compound	symmetry	functional	remark	formation energy [eV per atom]
monoclinic Pd₅Al	C2/m	optB86b-vdW	doubtful: it includes the strain energy of another functional's geometry	-0.4
monoclinic ScYN₂	P2/m	r²SCAN	-	-2.1